1. AlGa2As3 (P3m1), (11-20) surface plane, 8.1 Å film: PET-MAD-S 1.6 (machine-learned potential) surface energy 0.73 J/m2
2. CuCoHf2Ge2 (R3m), (11-20) surface plane, 8.2 Å film: PET-OMat-S (machine-learned potential) surface energy 1.84 J/m2
3. ordered In0.6Ga0.2Al0.2Sb (R3m), (11-20) surface plane, 4.5 Å film: PET-OMat-S (machine-learned potential) surface energy 0.33 J/m2
4. NiPtSi2 (Pmn21), (100) surface plane, 10.6 Å film: MACE-MPA-0 (machine-learned potential) surface energy 1.63 J/m2
5. SnNiCu2 (Cmcm), (001) surface plane, 4.3 Å film: GGA-PBE surface energy 0.96 J/m2
6. ordered Hf0.5Ti0.5O2 (P2/c), (001) surface plane, 10.1 Å film: WC (remark: doubtful: it includes the strain energy of another functional's geometry) surface energy 1.24 J/m2
7. AgAl4 (C2/m), (100) surface, 12.3 Å film: PET-MAD-S 1.6 (machine-learned potential) surface energy 1.05 J/m2
8. CdCs2F4 (I4/mmm), (001) surface plane, 22.3 Å film: r²SCAN+rVV10 (remark: doubtful: it includes the strain energy of another functional's geometry) surface energy 0.22 J/m2
9. scheelite-type RbTcO4 (I41/a), (001) surface, 13.1 Å film: MS2 (remark: doubtful: it includes the strain energy of another functional's geometry) surface energy 0.14 J/m2
10. AlMg (P2/m), (001) surface plane, 22.7 Å film: GGA-PBE (remark: doubtful: it includes the strain energy of another functional's geometry) surface energy 0.65 J/m2
11. Zn3V (Pm-3m), (111) surface plane, 6.5 Å film: LDA (VWN) (remark: doubtful: it includes the strain energy of another functional's geometry) surface energy 2.16 J/m2
12. Ti3CoPd2Ge3 (Amm2), (110) surface, 3.5 Å film: r²SCAN (remark: doubtful: it includes the strain energy of another functional's geometry) surface energy 1.88 J/m2
13. ZnHgCdSe3 (P3m1), (11-20) surface plane, 6.3 Å film: GGA-PBEsol surface energy 0.30 J/m2
14. Si2CGe (P3m1), (11-20) surface plane, 6.8 Å film: GGA-PBE (remark: doubtful: it includes the strain energy of another functional's geometry) surface energy 0.22 J/m2
15. L12 Ni3Fe, (111) surface plane, 4.0 Å film: MEAM (force field) surface energy 1.92 J/m2
16. ordered GeS0.5Te0.5 (Cm), (010) surface plane, 6.0 Å film: PET-OMAD-S (machine-learned potential) surface energy 0.47 J/m2
17. PdPtGeSi (P21/m), (010) surface plane, 3.6 Å film: GGA-PBE (remark: doubtful: it includes the strain energy of another functional's geometry) surface energy 0.90 J/m2
18. α-Ta2C, (10-10) surface plane, 16.1 Å film: PET-OMat-S (machine-learned potential) surface energy 3.23 J/m2
19. Cu (Fm-3m), (111) surface, 12.6 Å film: PW91 (remark: doubtful: it includes the strain energy of another functional's geometry) surface energy 1.24 J/m2; vs measured: Cu (Fm-3m): mean surface energy 1.65 J/m²
20. fcc Co, (001) surface plane, 15.6 Å film: PW91 (remark: doubtful: it includes the strain energy of another functional's geometry) surface energy 2.80 J/m2; vs measured: Co (Fm-3m): mean surface energy 2.282 J/m² (high temperature, near melting point)
21. AgS (C2/c), (010) surface plane, 6.4 Å film: GGA-PBEsol surface energy 0.83 J/m2
22. CrLi2F6 (P42/mnm), (100) surface plane, 6.9 Å film: PET-OMat-S (machine-learned potential) surface energy 0.80 J/m2
23. Na2S (Fm-3m), (110) surface plane, 20.3 Å film: LDA surface energy 0.48 J/m2
24. WC-type MoN (P-6m2), (11-20) surface plane, 8.5 Å film: GGA-PBEsol surface energy 2.22 J/m2
25. PdPtFe2 (Pmmm), (110) surface plane, 8.7 Å film: GGA-PBEsol surface energy 2.07 J/m2
26. Al2CuAg (P4mm), (110) surface plane, 6.0 Å film: LDA surface energy 1.28 J/m2
27. alpha-LiBO2, (010) surface plane, 10.9 Å film: r²SCAN surface energy 0.70 J/m2
28. NiRuGeSi (P21/m), (001) surface plane, 19.4 Å film: GGA-PBE surface energy 1.47 J/m2
29. NiPtGe2 (Pmc21), (010) surface plane, 17.9 Å film: GGA-PBEsol surface energy 1.91 J/m2
30. epsilon-FeSi-type NiSi, (001) surface plane, 6.7 Å film: GGA-PBE (remark: doubtful: it includes the strain energy of another functional's geometry) surface energy 0.82 J/m2
31. TiTa2C3 (I4/mmm), (001) surface plane, 13.2 Å film: GGA-PBEsol surface energy 1.61 J/m2
32. MgO (Fm-3m), (001) surface plane, 4.2 Å film: SevenNet-l3i5+D3(BJ) (machine-learned potential) surface energy 1.30 J/m2; vs measured: surface energy 1.2 J/m² ((001) face, extrapolated to 0 K)